Computed values

Formula  Space group  Case  Functional  Remark  Calculated energy band gap [eV]  experiment
intermetallic FeCo₂Pd  P4/mmm  keeping the FeCo₂Ni lattice  PBEsol+SOC  -  0.0  -
HfY₂N₂S₂  I4/mmm  keeping the La₂HfN₂S₂ lattice  r2SCAN  -  1.2  -
C₄H₁₀N₁₂O₈  C2/c  under an applied pressure of 3 GPa  GW (G0W0@r2SCAN)  -  5.7  -
Mg3ZnGa2P2N8  P1  -  r2SCAN  -  3.0  -
Ni5InAs  P4/mmm  -  PBEsol+DMFT  -  0.0  -
hafnium zirconium tantalum sulfide HfZrTaS₆  P3m1  under an applied pressure of 0.5 GPa  HSE06+D3(BJ)  -  0.0  -
IrAsTe  Pca21  -  r2SCANh  -  1.5  -
Li2MgCoN2  R3m  -  HSEsol  not the ground state; doubtful  0.9  -
intermetallic AgCu₃Zn₄  P4/mmm  uniaxial [001] strain of +1.5%  HSE06  -  0.0  -
BaTl2Se2O8  R-3m  +3.6% shear strain between [0001] and [11-20]  HSE06  -  5.4  -
intermetallic CoMn  P4/mmm  -  r2SCAN  doubtful: the cell isn't fully relaxed  0.0  -
C₄₂H₂₄N₁₆O₂  P1̄  -  optB86b-vdW  doubtful: the gap is so narrow that the bands may be crossed or inverted  0.0  -
intermetallic CoNiIn₁₂  I4/mmm  (110) in-plane biaxial strain of +1.5%  PBEsol  -  0.0  -
SrZrO3  R-3  -  DD-RSH-CAM  -  7.6  -
HfMnAu6  C2/m  +3.6% uniaxial strain along [010], other dimensions held  PBEsol  -  0.0  -
C20H28Cl2O4  P21/c  -  vdW-DF3-opt2  -  3.8  -
Sn2Te3  P1  +0.5% biaxial strain in the (001) plane  r2SCAN  -  0.4  -
ordered Al₀.₅In₀.₅  Fdd2  -  HSE06  -  0.0  -
vanadium nickel silicide VNiSi  Pnma  +2.25% shear deformation between [001] and [100]  PBEsol  -  0.0  -
C₇H₅IO₂  P2₁  under an applied pressure of 4.5 GPa  HSE06+D3(BJ)  -  2.5  -
silver indium selenide AgInSe₂  R3m  50% unlike-species pairs, Pm ordering  HSE12  -  0.0  AgInSe2 (chalcopyrite, I-42d): band gap 1.24 eV (direct)
C16H8F4I2N2O2  P-1  -  HSE06+D3  -  2.8  -
InSbF₆  C2/m  -  DD-PBE0  -  5.8  -
SnSeTe  P21/m  -  rev-vdW-DF2  -  0.0  -
intermetallic Pt₃Fe₃Cu₂  Cmmm  -  HSE06  -  0.0  -
Zn5HgSe3Te3  P3m1  +6.75% shear strain between [11-20] and [1-100]  PBEsol  doubtful: the gap is so narrow that the bands may be crossed or inverted  0.1  -
ordered NaPt₂Se₀.₅S₂.₅  Cm  -  HSE06  -  1.8  -
ordered W₃Te₀.₅S₁.₅  Amm2  -  HSE06  -  0.0  -
intermetallic Co₄Cu₃  I4/mmm  uniaxial [100] strain of -2%  PBEsol  -  0.0  -
C₇H₈S  P2₁  under an applied pressure of 6 GPa  HSE06+D3  -  4.4  -
magnesium ruthenium hydride Mg₂RuH₆  Fm3̄m  uniaxial [111] strain of +1%  LDA  -  3.0  -
ordered Ni₃Si₀.₅Ge₀.₅  P4/mmm  uniaxial [100] strain of -2%  vdW-DF  -  0.0  -